[HSE06] GaO, (110) surface slab, ca. 9 Å thick, outermost gallium exchanged for aluminum (remark: doubtful: this k-mesh is coarse for a metal): work function Φ = 4.8 eV
[LDA] tetragonal CoNi4 [I4/m], (0 0 1)-oriented surface, 3.5 Å thick: work function Φ = 5.0 eV